Simulation summary

Calculations on a (001) slab of Ta1 V5 W6 (~13 Å thick ({110} of the parent cubic lattice), outermost V replaced by Ti) with r2SCAN yield a theoretical band gap Eg of 0.00 eV.
Calculations on the (11-20) surface of La2AuZnSi2 (P-6m2) (4.3 Å film) with HSEsol yield a theoretical band gap Eg of 0.00 eV.
Calculations on the (010) surface of CdHg2STe2 (Cmc21) (7.7 Å film) with r2SCAN yield a theoretical band gap Eg of 1.23 eV.
Calculations on Al4 Co1 Ru3 (I4/mmm, No. 139) with mBEEF yield a theoretical band gap Eg of 0.00 eV.